SrAt$_2$ in P-3m1, No. 164 by r²SCAN+D3(BJ) -> ΔH$_f$ -2.0 eV/atom
SrNiSO6 in P312 by RPA@r²SCAN -> ΔH$_f$ -1.5 eV/atom
Fe$_2$MnNi$_5$ in Pmmm, No. 47 by PBEsol -> ΔH$_f$ 0.0 eV/atom
Mg$_3$CdZn$_3$O$_7$ in R3m, No. 160 by r2SCAN -> ΔH$_f$ -2.1 eV/atom
SnC in P-4m2, No. 115 by PET-OMat-S (machine-learned potential) -> ΔH$_f$ 1.2 eV/atom
WSnS2Se2 in P3m1 by rev-vdW-DF2 -> ΔH$_f$ -0.3 eV/atom
AgCu$_2$Sb$_4$ in R-3m, No. 166 by HSE06 (remark: doubtful: it relaxed to a cell whose proportions differ from the given one's by over 8%) -> ΔH$_f$ 0.1 eV/atom
MgCd$_5$Se$_3$Te$_3$ in Pm, No. 6 by SCAN (remark: doubtful: it includes the strain energy of another functional's geometry) -> ΔH$_f$ -0.7 eV/atom
Hf$_5$C$_4$O in Immm, No. 71 by HSE06 -> ΔH$_f$ -1.4 eV/atom
BaSn$_2$ in P6/mmm, No. 191 by rVV10+SOC -> ΔH$_f$ -0.5 eV/atom
Y$_5$FeAg$_4$ in P4/mmm, No. 123 by r2SCAN (remark: doubtful: it includes the strain energy of another functional's geometry) -> ΔH$_f$ -0.2 eV/atom
PbPo in F-43m, No. 216 by SCAN+rVV10 -> ΔH$_f$ 0.1 eV/atom